Simulation summary

transition-state theory on optB88-vdW//r2SCAN+rVV10 (no better than guessing on published processes) gives the initial uptake of tricarbonyl(2,3-dimethylbutadiene)ruthenium after the inhibitor butanal (100 Pa; a layer with a one-molecule gap in each cell wherever it stays) on clean Ru(0001) vs. SiOCH modelled as methylated a-SiO$_2$ with 2.8 Si-CH$_3$/nm² and 1.4 OH/nm² (precursor partial pressure 10 Pa) (remark: r2SCAN+rVV10 missed its lab check on sticking probabilities; first steps on ideal surfaces, not a film's selectivity; one patch of a glass that a learned potential made; the slab may have a lower form; this approach missed its lab check on selectivity; uptake on Ru(0001) may be too high; uptake on SiOCH may be too low) a log10 of the ratio of the uptake rate on Ru(0001) to that on SiOCH at 150 °C of 10.5.